Calculated properties

Calculations on the (100) facet of Al4 As2 P1 Sb1 (I-42m, No. 121) (slab thickness = 11.5 Å) with DFT-LDA (remark: doubtful: it includes the strain energy of another functional's geometry) yield a surface energy σ of 1.2 J/m2. With r²SCAN, we obtain for Au1 Ba1 Sb1 Te3 (P2_1/m, No. 11) a separation of the closest pair of atoms of 2.881 Å. With r2SCAN+rVV10, we obtain for the (101) facet of Cu2CoBr4 (copper cobalt bromide) (I-42m, No. 121) (slab thickness = 14.8 Å) a surface energy σ of 0.2 J/m2. With HSE, we obtain for Ba2SrZn3O6 (barium strontium zinc oxide) (C2, No. 5) a Debye temperature from elastic constants of 337.6 K. With GGA-PBEsol, we obtain for a Cr-on-Bi substitution (Cr_Bi) (next to 3 Bi) in Bi3 S1 Te2 (P-3m1, No. 164) (1 of 18 replaced) (remark: doubtful: the run may have ended in a false, metastable or unconverged electronic or spin state) a cell spin magnetic moment of 0.000 μ_B and a largest single-site spin moment (m_max) of 0.000 μ_B. Calculations on the (100) facet of intermetallic MoCo3Ni4 (I4/mmm, No. 139) (slab thickness = 8.7 Å) with r²SCAN yield a surface energy σ of 2.6 J/m2. Calculations on Y2Pd5Si2 (yttrium palladium silicide) (P4/mmm, No. 123) with HSE yield an average DOS within approximately ±0.4 eV of the Fermi level of 0.255 states/eV per atom. With GGA-PBEsol, we obtain for MgHfZrZn (P4mm) a c13 of 66.45 GPa, a c33 of 119.3 GPa, a c44 of 64.36 GPa, a polycrystalline Poisson's ratio ν (Hill average) of 0.275, a longitudinal sound speed in the polycrystalline material of 4.281 km/s and a transverse acoustic velocity v_T in polycrystalline form of 2.387 km/s. Calculations on a Mn-on-Zr substitution (Mn_Zr) (12-fold site) in Zr5Te4 (zirconium telluride) (I4/m, No. 87) (1 of 15 replaced) with GGA-PBEsol yield an average DOS within approximately ±0.4 eV of the Fermi level of 0.642 states/eV per atom, a spin polarisation near the Fermi level of -2.98 %, a cell spin magnetic moment of 2.574 μ_B and a largest single-site spin moment (m_max) of 3.264 μ_B. With GGA-PBEsol, we obtain for the (101) facet of intermetallic W2Mo (I4/mmm, No. 139) (slab thickness = 11.9 Å) a work function of 4.2 eV. With r²SCAN, we obtain for a neutral Ag-on-Nb antisite in Ag3NbSe2Te2 (Cmm2) (32-atom cell) (remark: doubtful: the moment doesn't fit the electron count, so bands are partly filled on this k-mesh) a cell spin magnetic moment of 2.453 μ_B and a largest single-site spin moment (m_max) of 0.315 μ_B. Calculations on the (100) facet of Ba2Cu2O3 (barium copper oxide) (C2/m, No. 12) (slab thickness = 19.4 Å) with rVV10 (remark: doubtful: it includes the strain energy of another functional's geometry) yield a surface energy σ of 0.7 J/m2.